{"compound": "a Si vacancy near the interface of SiO2 on Si(001) (model 3)", "system": "4.8 Å into the Si from interface 2, at a site bonded to 4 Si", "method": "DFT-r2SCAN", "remark": "one site in one model; one charge is only metastable; a nearby site is lower; a lower state of another sort isn't counted; the defect moves or rebonds away from this site; the carrier is trapped on other atoms nearby; not converged with the cell's size; the same calculation in HSE06 missed its lab check", "E(-1/-2) − E_V, with E_V of Si [eV]": 1.07}